Calculated properties

Q: What does r²SCAN give for orthorhombic AlKO2 (space group Pbca, No. 61) (+1.6% isotropic strain within the (001) plane) (remark: doubtful)?
A: The hole effective mass m_h* harmonically averaged over directions is 4.298 m_0.